Computed values

Crystal; Symmetry; Case; Theory; Remark; Result; experiment
orthorhombic InGa2Sb3; No. 20; (110) face, film 12.0 angstroms in thickness; PBEsol+D3(BJ); doubtful: it includes the strain energy of another functional's geometry; surface energy 0.92 J/m2; -
AlIn5Sb6; P31m; -; PBEsol; -; average volume per atom 33.7 Å3/atom; -
L12 Cu3Al; Pm-3m; -; r²SCAN; -; "a-axis length 3.643 angstrom; volumetric mass density 7.476 g/cc; average distance from each atom to its closest neighbor 2.576 angstrom; average nearest-neighbor distance around Al (CN = 12) 2.576 angstrom"; -
orthorhombic LaYPt2; No. 38; (010) face, film 11.5 angstroms in thickness; PET-OMat-S (machine-learned potential); -; surface energy 0.98 J/m2; -
orthorhombic Ca2PN3; No. 64; (001) face, film 11.2 angstroms in thickness; LDA; -; valence band maximum below the vacuum level 4.45 eV; -
orthorhombic Sc6Ag5Sn; No. 71; (001) face, film 7.2 angstroms in thickness; rev-vdW-DF2; doubtful: it includes the strain energy of another functional's geometry; surface energy 1.35 J/m2; -
tetragonal In4GaP5; No. 119; (100) face, film 8.2 angstroms in thickness; HSE06; -; surface energy 0.69 J/m2; -
cubic U4Re7Si6; No. 229; neutral v(U) defect, 34-atom supercell, referenced to the pure elements; r²SCAN; -; formation energy 4.02 eV; -
orthorhombic LiCd2ScTe4; No. 42; -; r²SCAN; -; calculated VBM–CBM gap 1.97 eV; -
cubic RhNiCuGa; No. 216; (110) face, film 4.1 angstroms in thickness; PBEsol; -; surface energy 1.94 J/m2; -
monoclinic Nb3B4; No. 12; In(Nb) defect (7-fold site), 1 out of 15; HSE06; -; N(E) within ~0.4 eV of E_F 0.222 states/eV per atom; -
Au; I4/mmm; Cd substituting for Au, 1 in 36; GAM; -; N(E) within ~0.4 eV of E_F 0.267 states/eV per atom; -
Sc2Se3; R-3m; sheet, 2 layers; HSE06+D3; -; calculated VBM–CBM gap 2.29 eV; bulk Sc2Se3 (Fddd): band gap 2.13 eV
hexagonal Y3MnAlS7; No. 173; P(S) defect (site 3 of 3), 1 out of 14; r2SCAN+rVV10; not the ground state; "calculated largest spacing between adjacent energy levels near the Fermi level 0.341 eV; calculated occupied-unoccupied gap 0.341 eV"; -
β-cristobalite-type GeO2; I-42d; (110) surface, 7.2 Å film; r²SCAN; -; EA 5.54 eV; -
Pd2Ge3; Pnma; (100) surface, 8.4 Å film; r²SCAN; -; WF 4.84 eV; -
trigonal Co2NiCu3; No. 156; -; r²SCAN; -; average volume per atom 11.1 Å3/atom; -
orthorhombic aluminum tetraoxycarbide; No. 36; -; r2SCANh; -; "calculated largest spacing between adjacent energy levels near the Fermi level 5.050 eV; calculated occupied-unoccupied gap 5.050 eV"; -
rhombohedral GST124; No. 160; two-dimensional crystal, 1 ML; LDA; doubtful; valence band maximum below the vacuum level 5.28 eV; -
Ba2SrIn2As4; P-1; neutral As vacancy (3-fold site), 36-atom cell, from the pure elements; r2SCAN+SOC; doubtful: it includes the strain energy of another functional's geometry; formation energy 2.21 eV; -
cubic TiMnRhGe; No. 216; (110) face, film 6.3 angstroms in thickness; BEEF-vdW; -; maximum atom-resolved spin moment 2.924 μ_B; -
tetragonal MgCdZn2Se4; No. 121; P(Se) defect, 1 out of 16; r²SCAN; -; "a-axis length 5.773 angstrom; unit-cell edge length c 11.94 angstrom; mean dopant-site bond length (CN = 4) 2.427 angstrom; per-atom volume change ΔV/V_0 -0.736 %"; -
orthorhombic Mg2Mn2TeSe3; No. 42; -; PBEsol; not the ground state; "magnetocrystalline anisotropy energy per unit volume (positive values favor an easy axis) 0.228 MJ/m³; element-resolved orbital moment for the most magnetic element 0.017 μ_B; E_mix (ref. MgMnTe2 and MgMnSe2, both P-4m2) 7.318 meV/atom; ν_VRH 0.379; longitudinal sound velocity v_l (polycrystalline) 4.035 km s⁻¹; transverse acoustic velocity v_T in polycrystalline form 1.782 km s⁻¹"; -
LaCeNi2Bi2; P-4m2; -; PBEsol; -; "volumetric mass density 9.559 g/cc; average distance from each atom to its closest neighbor 2.826 angstrom; average nearest-neighbor distance around La (CN = 4) 2.896 angstrom; average nearest-neighbor distance around Ce (CN = 4) 2.792 angstrom"; -